Computed values

Within r2SCAN+rVV10 with HSE06 band edges, K4GeSe4 in P-43n (remark: only lower bounds) is found to have an n-type doping limit below the CBM of 0.20 eV.
Within r2SCAN+rVV10 with HSE06 band edges, barium hexafluoroantimonate (BaSb2F12) in P-1 (remark: only lower bounds) is found to have an n-type doping limit below the CBM of 1.36 eV.
BiInTeS2 in P2_1/m was studied in r2SCAN+rVV10 with HSE06 band edges, where its n-type doping limit below the CBM equals 0.16 eV.
Within r2SCAN with HSE06 band edges, Rb2Ag4S3 in C2/m (remark: only lower bounds) is found to have an n-type doping limit below the CBM of 0.29 eV.
Within r2SCAN+rVV10 with HSE06 band edges, C32H28F6N8O4Zn in P-1 (remark: Its two limits cross in one growth, so at every Fermi level some native defect's formation energy is below zero, and by these energies the crystal would disorder or decompose in that growth) is found to have an n-type doping limit below the CBM of 2.76 eV.
Within r2SCAN+rVV10 with HSE06 band edges, Bi(HSeO3)(SeO3) in Cc (remark: only lower bounds) is found to have an n-type doping limit below the CBM of 2.23 eV.
Within r2SCAN with HSE06 band edges, K3(CO3)F in R-3c (remark: only lower bounds) is found to have an n-type doping limit below the CBM of 0.87 eV.
Within r2SCAN+rVV10 with HSE06 band edges, RbAuSe in Cmcm is found to have an n-type doping limit below the CBM of 0.97 eV.
KCu3Te2 in C2/m was studied in r2SCAN with HSE06 band edges (remark: only lower bounds), where its n-type doping limit below the CBM equals 1.17 eV.
Within r2SCAN+rVV10 with HSE06 band edges, mercury(II) hydroxide nitrate (Hg(NO3)(OH)) in P2_1/c (remark: only lower bounds) is found to have an n-type doping limit below the CBM of 0.87 eV.
hafnium titanate (HfTiO4) in I4_1/a was studied in r2SCAN with HSE06 band edges (remark: only lower bounds), where its n-type doping limit below the CBM equals 0.44 eV.
PtN2S2 in C2/m was studied in r2SCAN+rVV10 with HSE06 band edges, where its n-type doping limit below the CBM equals -0.55 eV.
Within r2SCAN with HSE06 band edges, Ag3BiO3 in I4_1 is found to have an n-type doping limit below the CBM of 1.41 eV.
Within r2SCAN+rVV10 with HSE06 band edges, C9H7NO4Zn in C2/c (remark: only lower bounds) is found to have an n-type doping limit below the CBM of 0.37 eV.
Within r2SCAN with HSE06 band edges, Zn2WO4 in C2/c is found to have an n-type doping limit below the CBM of 0.41 eV.
Within r2SCAN with HSE06 band edges, K4Na2Si6O15 in C2/c (remark: only lower bounds) is found to have an n-type doping limit below the CBM of 0.25 eV.
CaAl4S7 in Pmn2_1 was studied in r2SCAN with HSE06 band edges, where its n-type doping limit below the CBM equals 1.19 eV.
Within r2SCAN with HSE06 band edges, LiNbO3-type lithium tantalate is found to have an n-type doping limit below the CBM of 0.33 eV.
SrZnPF in P4/nmm was studied in r2SCAN with HSE06 band edges, where its n-type doping limit below the CBM equals 0.18 eV.
Ag2VO2(AsO4) in P-1 was studied in r2SCAN with HSE06 band edges (remark: only lower bounds), where its n-type doping limit below the CBM equals 0.85 eV.
AgAlGe2O6 in C2/c was studied in r2SCAN with HSE06 band edges (remark: only lower bounds), where its n-type doping limit below the CBM equals 1.51 eV.